## amorphous In-Zn-O with In:Zn = 1:5, O atom (bonded to 2 In and 2 Zn; 2.86 Å from the defect) at an O vacancy holding one H (charge +1; as H on metal; the missing O was bonded to 2 In and 2 Zn; nearest metals Zn at 1.9 Å, In at 2.2 Å, In at 2.4 Å, Zn at 2.7 Å and Zn at 3.6 Å)
HSE06 on r²SCAN geometries results
remark: such values missed their lab check; a learned potential made the glass
NQCC C_Q for ¹⁷O: 2.55 MHz

## amorphous Ga-Zn oxide (Ga:Zn = 1:2), O atom (bonded to 1 Ga and 2 Zn at 1.87 to 2.06 Å), defect-free, quenched sample 7
LAK on r²SCAN geometries results
remark: such values missed their lab check; a learned potential made the glass
NQCC C_Q for ¹⁷O: -2.91 MHz

## amorphous In-Ga-Zn oxide (In:Ga:Zn = 4:1:1), O atom (bonded to 4 In at 2.14 to 2.25 Å), defect-free, quenched sample 6
LAK on r²SCAN geometries results
remark: such values missed their lab check; a learned potential made the glass
NQCC C_Q for ¹⁷O: 1.69 MHz

## a-In–Ga–Zn–O with cation ratio In:Ga:Zn = 1:2:1, O atom (bonded to 1 Ga and 3 Zn at 1.92 to 2.01 Å), melt-quench model no. 5, without defects
LAK on r²SCAN geometries results
remark: such values missed their lab check; a learned potential made the glass
NQCC C_Q for ¹⁷O: 2.24 MHz

## amorphous In-Zn-O with In:Zn = 5:1, O atom (bonded to 4 In; 3.03 Å from the defect) at an O vacancy (charge 0; the missing O was bonded to 2 In and 1 Zn; nearest metals Zn at 1.7 Å, In at 2.1 Å, In at 2.5 Å, Zn at 2.7 Å and In at 3.0 Å)
r²SCAN results
remark: such values missed their lab check; a learned potential made the glass; it may ionize in a larger cell
NQCC C_Q for ¹⁷O: 2.91 MHz
quadrupolar asymmetry parameter ηQ: 0.35

## a-In–Ga–Zn–O with cation ratio In:Ga:Zn = 3:1:2, O atom (bonded to 1 In and 2 Ga; to 2 In and 2 Ga without the defect; 3.81 Å from the defect) at an O vacancy (charge 0; the missing O was bonded to 4 In; nearest metals In at 2.0 Å, In at 2.1 Å, In at 2.2 Å, In at 2.6 Å and Ga at 3.5 Å)
r²SCAN results
remark: such values missed their lab check; a learned potential made the glass; includes a lasting rearrangement of the glass
NQCC C_Q for ¹⁷O: 3.94 MHz
quadrupolar asymmetry parameter ηQ: 0.28

## a-In–Ga–Zn–O with cation ratio In:Ga:Zn = 1:1:2, O atom (bonded to 1 In and 3 Zn; 3.26 Å from the defect) at an O vacancy with one H 3.1 Å away (charge -1; as H on metal; the missing O was bonded to 1 In, 1 Ga and 2 Zn; the metals nearest to the vacant site are In at 1.7 Å, In at 2.1 Å, Zn at 2.2 Å, Ga at 2.7 Å and Zn at 3.2 Å)
LAK on r²SCAN geometries results
remark: such values missed their lab check; a learned potential made the glass; metals trap two of the electrons, and in HSE06 such forms are almost never as stable as charge +1; includes a lasting rearrangement of the glass
NQCC C_Q for ¹⁷O: -0.90 MHz

## amorphous In-Ga oxide (In:Ga = 1:2), O atom (bonded to 1 In and 2 Ga at 1.86 to 2.06 Å), defect-free, quenched sample 4
r²SCAN with semicore states results
remark: such values missed their lab check; a learned potential made the glass
NQCC C_Q for ¹⁷O: 4.49 MHz